First-principles data

r2SCAN+rVV10 run on XeF2 adsorbed on Si(111), with one Cl on each top Si atom, coverage 0.87 per nm², intact (remark: at best metastable, as a reacted form is lower in r2SCAN+rVV10) finished: deformation energy of the surface = 0.00 eV, deformation energy of the adsorbate = 0.00 eV, interaction energy of the deformed adsorbate and surface = -0.22 eV, nonlocal dispersion term of the adsorption energy = -0.15 eV, zero-point energy change on adsorption = 0.01 eV, highest harmonic wavenumber of the adsorbate = 540 cm-1
DD-PBE0 on HSE06 geometries run on 2H-AlN, Mo_Al center, charge 0, spin 1/2, about Cs symmetry, nucleus: Al with 4 N at 1.87 to 1.91 Å, 2.84 Å from the atom with the most spin, mean of 2 alike (remark: the ground state is unsure) finished: quadrupole coupling eQVzz/h of ²⁷Al = -3.51 MHz, net spin on the atom (in its Voronoi cell) = 0.009 electrons
ωB97X-D3(BJ) run on transition state of the gas-phase ligand exchange Ni(acac)2 + Al(CH3)3 → Ni(acac)(CH3) + Al(acac)(CH3)2, triplet path, step 2 of 2; acac: acetylacetonate finished: Ni-O distance (bond that the reaction breaks) = 2.00 Å, Ni-O Mayer bond order (bond that the reaction breaks) = 0.72, Al-C distance (bond that the reaction breaks) = 2.46 Å, Al-C Mayer bond order (bond that the reaction breaks) = 0.41, Ni-C distance (bond that the reaction forms) = 2.08 Å, Ni-C Mayer bond order (bond that the reaction forms) = 0.71
HSE06 hybrid DFT run on cubic GaAs, Fe_i center, μ_tot(q = +2) = 4 μB, μ_tot(q = +1) = 3 μB, q = +1 in a metastable atomic configuration finished: mass-weighted displacement ΔQ between the charge states (+2/+1) = 2.09 amu^½ Å, largest displacement of an atom between the charge states (+2/+1) = 0.12 Å
LAK on r2SCAN geometries run on amorphous multicomponent oxide with In, Ga and Zn cations in a mole ratio of 4:1:1, O atom (of those within 4 Å) whose 1s level changes most at an O vacancy (charge 0) (remark: such values missed their lab check; a learned potential made the glass; some sites may ionize in a larger cell; some sites aren't minima in HSE06; some sites include a lasting rearrangement of the glass) finished: size of the quadrupole coupling C_Q of ¹⁷O (mean over the 3 sites where it's bonded to 3 In) = 4.47 MHz, size of the quadrupole coupling C_Q of ¹⁷O (mean over the 3 sites where it's bonded to 3 In and 1 Zn) = 2.77 MHz, size of the quadrupole coupling C_Q of ¹⁷O (mean over the 6 sites where it's bonded to 4 In) = 2.20 MHz
DFT (PBEsol) run on chromium at the coincidence-lattice interface of iridium (111) with the oxygen-terminated (0001) face of α-quartz SiO2, 0.83 nm² of interface per solute atom, surface cell ratio 13:4, relative rotation 13.9°, residual SiO2 strain -0.4% / -0.4% (remark: the same calculation in r2SCAN missed its lab check; an idealized interface, with no sites tried inside the SiO2; the partner has distorted; the fracture surfaces are metastable; the bare oxygen-rich face may have a lower form) finished: Rice-Wang change in the work of separation per solute atom (negative if embrittling) (solute on the Ir fracture surface) = 0.49 eV
HSE06-D3(BJ)//r2SCAN+rVV10 run on bare (01-12) surface of α-Fe2O3, reaction Fe(hfac)2* + Hhfac(g) → Fe(hfac)3* + H* (on O) at a top Fe atom (originally bonded to 5 O), 1.35 nm² slab cell (remark: not checked against measurements; a state may be metastable; crowded by its periodic images) finished: reaction energy of the ligand's uptake = -1.72 eV
LAK on r2SCAN geometries run on amorphous Ga-Zn-O with Ga:Zn = 1:1, O atom (bonded to 3 Ga and 1 Zn; 2.91 Å from the defect) at an O vacancy (charge 0; the missing O was bonded to 1 Ga and 3 Zn; nearest metals Zn at 1.6 Å, Zn at 1.6 Å, Zn at 1.9 Å, Ga at 2.2 Å and Ga at 3.2 Å) (remark: such values missed their lab check; a learned potential made the glass) finished: quadrupole coupling C_Q of ¹⁷O = 2.78 MHz
LAK on r2SCAN geometries run on amorphous In-Ga-Zn oxide (In:Ga:Zn = 1:4:1), nearest metal to an H on metal at interstitial H (charge -1) (remark: such values missed their lab check, which had only other elements; a learned potential made the glass; some sites include a lasting rearrangement of the glass; most sites probably have a lower form) finished: size of the quadrupole coupling C_Q of ¹¹⁵In (mean over 6 sites where that is In) = 181 MHz, size of the quadrupole coupling C_Q of ¹¹⁵In (lowest of 6 sites where that is In) = 95 MHz, size of the quadrupole coupling C_Q of ¹¹⁵In (highest of 6 sites where that is In) = 280 MHz, scatter (1σ) of the size of the quadrupole coupling C_Q of ¹¹⁵In (over 6 sites where that is In) = 66 MHz, size of the quadrupole coupling C_Q of ¹¹⁵In (mean over the 3 sites where it's bonded to 4 O and 1 H) = 151 MHz, size of the quadrupole coupling C_Q of ¹¹⁵In (mean over the 3 sites where it's bonded to 5 O and 1 H) = 211 MHz
r2SCAN meta-GGA run on amorphous In-Zn-O with In:Zn = 5:1, In atom (bonded to 5 O; 3.79 Å from the defect) at an O vacancy holding one H (charge +1; as H on metal; the missing O was bonded to 3 In; nearest metals In at 2.0 Å, In at 2.3 Å, In at 2.3 Å, Zn at 3.0 Å and In at 3.4 Å) (remark: not checked against measurements; a learned potential made the glass; without the cell's charged background, about 0.2 eV higher per unit of positive charge; with the core hole its sign may differ) finished: initial-state In 1s binding-energy shift (relative to its element's mean in the defect-free film) = 0.50 eV, initial-state In 1s binding-energy shift (relative to the same atom without the defect) = 0.13 eV
PBEsol on rescaled r2SCAN geometries run on Ni3Al (Pm-3m, #221), I_i center, ground-state site, I source gas: I2 (remark: not checked against measurements; run without spin, though r2SCAN would give the crystal moments; the lowest interstitial has a host atom off its site, which may take a high barrier to reach; in the undisturbed crystal it would dissolve less, bind to vacancies much more strongly and perhaps move faster; the small cell strains the interstitial, raising its energy) finished: solution energy (without zero-point energy) = 5.78 eV, solution energy (with zero-point energy from r2SCAN) = 5.81 eV
DLPNO-CCSD(T)/CBS//B3LYP-D4 plus ωB97M-V/SMD solvation run on wet-etch reaction in which HF in water breaks the Si-Si bond of silicon modeled as a Si(SiH3)(OH)2-SiH3 cluster, 1 more explicit water molecule(s), etchant 1 M, non-lowest associative channel (remark: this method missed its lab check) finished: Gibbs energy barrier at 25 °C (largest rise from the reactants or any minimum reached first) = 107.2 kJ/mol